Calculated properties

DD-PBE0 on HSE06 geometries run on α-aluminum oxide, substitutional carbon on the oxygen site paired with substitutional carbon on the oxygen site, charge 0, spin 1, about C1 symmetry, nucleus: O with 4 Al at 1.83 to 2.06 Å, 3.48 Å from the atom with the most spin finished: isotropic hyperfine parameter a for ¹⁷O = -9.24 MHz, ¹⁷O anisotropic HFCC A_aniso (A∥ = A_iso + 2A_aniso) = -1.85 MHz, eQV_zz/h at the ¹⁷O nucleus = 2.02 MHz, integrated spin magnetization in the atom's Voronoi volume = 0.024 electrons